At the r2SCAN-D4/SMD//B3LYP-D4 level, the aqueous cleavage of the Ge-Ge bond of GeH(GeH3)2-GeH3 (a cluster model of germanium) by F⁻ with NH4⁺ (3 further explicit waters, etchant at 1 mol/L, its parts already together, direct path with no adduct) (remark: this method missed its lab check) shows a Gibbs free energy of association of the separated reactants into the reactant complex at 25 °C of 24.7 kJ mol⁻¹, a G_rel of the intermediate after bond scission and attachment of a new group to the center (25 °C, reference: separated reactants) of 151.1 kJ mol⁻¹, a free energy of the Ge–O bond-forming/H-transfer transition state TS2 at 25 °C relative to the reactants at infinite separation of 148.3 kJ mol⁻¹ and a ΔG of the product complex vs. separated reactants (25 °C) of 77.1 kJ mol⁻¹.